According to r2SCAN meta-GGA, Hᵢ in cubic VC has a difference in total cell magnetic moment (with minus without one interstitial H atom) of 0.00 μB.
At the r2SCAN meta-GGA level, Hᵢ in Y₅Ni₂Sb (I4/mcm) shows a difference in total cell magnetic moment (with minus without one interstitial H atom) of 0.00 μB.
At the r2SCAN meta-GGA level, Hᵢ in Mg₃InTe₄ (Pm3̄m) shows a difference in total cell magnetic moment (with minus without one interstitial H atom) of 0.00 μB.
According to r2SCAN meta-GGA, interstitial H in beta-Si3N4 (P63/m) has a difference in total cell magnetic moment (with minus without one interstitial H atom) of 1 μB.
At the r2SCAN+rVV10 level, Hᵢ in Hg₂HfSe₂ (P3̄m1) shows a difference in total cell magnetic moment (with minus without one interstitial H atom) of 0.00 μB.
According to r2SCAN meta-GGA, Hᵢ in Ni₂GaSi₃ (Pn3̄m) has a difference in total cell magnetic moment (with minus without one interstitial H atom) of 0.00 μB.
According to r2SCAN meta-GGA, Hᵢ in Fe₅Al₃ (Cmmm) has a difference in total cell magnetic moment (with minus without one interstitial H atom) of -0.57 μB and a loss of net moment upon insertion of a single hydrogen atom of 0.57 μB.
According to r2SCAN meta-GGA, Hᵢ in Y₅Pd₂Cu₂ (I4/mmm) has a difference in total cell magnetic moment (with minus without one interstitial H atom) of -0.91 μB.
According to r2SCAN+rVV10, interstitial H in BaBi3 (Pm-3m) has a difference in total cell magnetic moment (with minus without one interstitial H atom) of 0.00 μB.
According to r2SCAN meta-GGA, interstitial H in HfAs2 (Pnnm) has a difference in total cell magnetic moment (with minus without one interstitial H atom) of 0.00 μB.
According to r2SCAN meta-GGA, interstitial H in CaPb2Bi2 (R-3m) has a difference in total cell magnetic moment (with minus without one interstitial H atom) of 0.00 μB.
According to r2SCAN+rVV10, interstitial H in BiIn2Te3 (P-3m1) has a difference in total cell magnetic moment (with minus without one interstitial H atom) of 0.00 μB.
According to r2SCAN meta-GGA, Hᵢ in PtCu₂Be₈Zn (R3m) has a difference in total cell magnetic moment (with minus without one interstitial H atom) of 0.00 μB.
At the r2SCAN meta-GGA level, Hᵢ in TiTaB₂ (Amm2) shows a difference in total cell magnetic moment (with minus without one interstitial H atom) of 0.00 μB.
At the SCAN level, interstitial H in SrLaAlGeO6 (R3) shows a difference in total cell magnetic moment (with minus without one interstitial H atom) of 1 μB.
At the r2SCAN meta-GGA level, Hᵢ in C49 TiGe₂ shows a difference in total cell magnetic moment (with minus without one interstitial H atom) of 0.00 μB.